DFT results

When an interstitial N atom in cubic Au (gold) (#225) (NH3 and H2 partial pressures of 1 bar each, compound formation neglected) is calculated with DFT-r2SCAN (remark: this method missed its lab check on heats of solution), the log₁₀ ceq (dissolved N atoms per host atom, T = 100 °C) is -59.5, the log₁₀ ceq (dissolved N atoms per host atom, T = 400 °C) is -32.3 and the log₁₀ ceq (dissolved N atoms per host atom, T = 800 °C) is -19.4.
We ran RPBE on rescaled r2SCAN geometries on interstitial N in WSi2 (I4/mmm) (under 1 bar each of NH3 and H2, if no compound forms) (remark: not checked against measurements) and found that its log₁₀ ceq (dissolved N atoms per host atom, T = 100 °C) is -49.6, its log₁₀ ceq (dissolved N atoms per host atom, T = 400 °C) is -27.0 and its log₁₀ ceq (dissolved N atoms per host atom, T = 800 °C) is -16.3.
We ran DFT-r2SCAN on an interstitial N atom in cubic intermetallic RuTi (#221) (NH3 and H2 partial pressures of 1 bar each, compound formation neglected) (remark: not checked against measurements) and found that its log₁₀ ceq (dissolved N atoms per host atom, T = 100 °C) is -4.7 and its log₁₀ ceq (dissolved N atoms per host atom, T = 400 °C) is -2.0.
We ran RPBE on rescaled r2SCAN geometries on the N–vacancy complex in hexagonal Re (rhenium) (#194) (vacancies in thermal equilibrium, NH3 and H2 partial pressures of 1 bar each, neglecting compound formation) (remark: not checked against measurements) and found that its log₁₀ ceq (dissolved N atoms per host atom, T = 100 °C) is -42.7, its log₁₀ ceq (dissolved N atoms per host atom, T = 400 °C) is -22.8 and its log₁₀ ceq (dissolved N atoms per host atom, T = 800 °C) is -13.4.
When an interstitial N atom in cubic CoSi (cobalt monosilicide) (#198) (N2 partial pressure of 1 bar, provided no compound precipitates) is calculated with RPBE on rescaled r2SCAN geometries (remark: not checked against measurements), the log₁₀ ceq (dissolved N atoms per host atom, T = 100 °C) is -46.6, the log₁₀ ceq (dissolved N atoms per host atom, T = 400 °C) is -27.9 and the log₁₀ ceq (dissolved N atoms per host atom, T = 800 °C) is -19.1.